DFT results

1. Ta-terminated (0001) face of θ-TaN, ordered monolayer of the carboxylic acid C11H5F17O2 (R-COOH → RCOO* + ½ H2, R = 1H,1H,2H,2H-perfluorodecyl), 2.69 molecules per nm², 1 per cell: rev-vdW-DF2 (remark: this kind of calculation missed its lab check; such tilts were far too large; a carboxylate has bent over, and binds through its carbon too) chain tilt angle from the surface normal 50 °